First-principles data

Within HSE06 hybrid DFT, Ca2Ag3Ga (R-3m, #166) is found to have a calculated VBM–CBM gap of 0.00 eV.